Formula	Space group	System	Functional	Remark	Result
interstitial-type H defect near the boundary of non-crystalline ZrO2 on non-crystalline Al2O3	-	host a-ZrO2, depth from interface 2: 1.6 Å, bonded neighbors: 1 O at q = +1, 2 Zr at q = -1	r2SCAN	one site in one model; shallow levels aren't counted; its depth differs with its charge	q(E_F = E_VBM), a-ZrO2 1 e; stable charge state with the Fermi level at the conduction band minimum of a-ZrO2 -1 e
reaction RhO(EtCp)* → RhO* + (EtCp)* on Rh(211)	-	-	harmonic transition-state theory on r2SCAN+rVV10//rev-vdW-DF2	the same calculation in rev-vdW-DF2 missed its lab check on barriers; the slab's lower magnetic state isn't used	log₁₀(k_−1/s⁻¹), reverse step, per site with θ = 1 for each reacting adsorbate, T = 300 °C 9.1
tantalum mononitride	#225	freestanding 0.47-nm-thick (110)-oriented thin film, 3-monolayer film, J ∥ [1-10], 300 K	PBEsol on rescaled r2SCAN geometries	not checked against measurements; functionals differ widely on its moments	Sharvin conductance per unit width 7.64 G₀/nm; ballistic Landauer conductance per cross-sectional area G/A 1.28 ×10¹⁵ S/m²; ratio of ballistic conductance per cross-sectional area to that of the bulk 0.766; (σ/τ)/(σ/τ)_bulk at equal constant τ 0.504
AlH3Cl adsorbate on Al/Cu-terminated θ-phase CuAl2(101)	-	-	rev-vdW-DF2	some starts fell apart, so it may be short-lived	net QTAIM charge on the adsorbate -0.77 e; change in work function due to adsorption of one adsorbate per 1.41 nm² 0.06 eV; maximum harmonic vibrational wavenumber of the adsorbate 1913 cm-1
InP(111)A-2×2, otherwise clean	-	reaction CH3* + H* → CH4(g) (recombinative desorption) at two bonded surface atoms (In-CH3 and P-H), cell cross-section 1.80 nm² parallel to the surface	RPBE//r2SCAN+rVV10	not checked against measurements	reaction energy to the separated products -0.63 eV; reaction energy to the adsorbed products, before desorption -0.55 eV; energy required to desorb the gaseous product -0.08 eV
the reaction HCOOH* → CHOH* + O* on Ru(0001) precovered with 9.8 O per nm²	-	1.02 nm² cell	harmonic transition-state theory on rev-vdW-DF2	this method missed its lab check on clean surfaces' barriers; the barrier may be too high, as the path starts above the reactants' lowest state	log10 of the forward rate constant in s⁻¹ at 200 °C -2.2; log10 of the forward rate constant in s⁻¹ at 300 °C 0.2; log10 of the forward rate constant in s⁻¹ at 400 °C 2.0; log₁₀(k_−1/s⁻¹), reverse step, per site with θ = 1 for each reacting adsorbate, T = 300 °C 5.7; log10 of the unblocked reaction probability per gas-surface encounter at 300 °C (no blocking by the layer) -9.0
BCl3 adsorbed on 4H-SiC(000-1) with monolayer H termination of the top C atoms	-	intact molecule, surface coverage 1.02 nm^-2	rev-vdW-DF2//r2SCAN+rVV10	not checked against measurements	adsorption energy E_ads (negative = exothermic) -0.31 eV
Hf(N(CH3)2)3(NH3)Cp adsorbed on Hf/N-terminated HfN(100)	-	-	rev-vdW-DF2	some starts fell apart, so it may be short-lived	shortest Hf-N distance (adsorbate Hf, surface N) 2.26 Å; shortest bond between an Hf atom of the adsorbate and an Hf atom of the surface 3.15 Å; shortest N-Hf distance (adsorbate N, surface Hf) 2.29 Å; longest intra-adsorbate Hf-N bond length 2.42 Å; longest intra-adsorbate C-N bond length 1.48 Å; longest intra-adsorbate Hf-C bond length 2.69 Å
Si2Cl6* splitting into 2 SiCl3* on Si-terminated Mo3Si(110) precovered with 8.9 Si per nm²	-	1.35 nm² of surface per periodic cell	harmonic transition-state theory on optB88-vdW//rev-vdW-DF2	the same calculation in rev-vdW-DF2 missed its lab check on clean surfaces' barriers; the path may rise further; only an estimate, as no saddle converged; may be too fast, as any rise to the separated fragments isn't counted	log10 of the forward rate constant in s⁻¹ at 200 °C 4.2; log10 of the forward rate constant in s⁻¹ at 300 °C 5.6; log10 of the forward rate constant in s⁻¹ at 400 °C 6.6; log10 of the fraction of gas-phase collisions with the surface that lead to reaction at 300 °C -5.0
IrF6* → IrF5* + F* on Ir(211) already carrying 7.3 × 10¹⁴ O adatoms/cm²	-	1.09 nm² of surface per periodic cell	rev-vdW-DF2	this method missed its lab check on clean surfaces' barriers; the layer rearranges into a higher form than its reference, and a lower one may exist; any barrier to entering the layer is left out	saddle-point energy with respect to the gaseous reactant -0.67 eV
gaseous P(OMe)2	-	name: dimethoxophosphorus	G0W0@ωB97X-D3(BJ)//ωB97X-D3(BJ)	not checked against measurements	IE of occupied level 19, numbered from the top with degenerate levels merged 31.4 eV; IE of occupied level 20, numbered from the top with degenerate levels merged 32.3 eV
rock-salt MgO with 8 Zn for Mg in 16 formula units	-	one quasi-random cell, stress-free, space group P1, pseudocubic axes a ≤ b ≤ c	PBEsol on r2SCAN+rVV10 geometries	not checked against measurements	average a-axis dynamical effective charge of zinc 2.28 e; average Born effective charge of Zn along the b axis 2.28 e; mean zinc Born dynamical charge along c 2.28 e; average a-axis dynamical effective charge of magnesium 2.06 e; average Born effective charge of Mg along the b axis 2.06 e; mean magnesium Born dynamical charge along c 2.06 e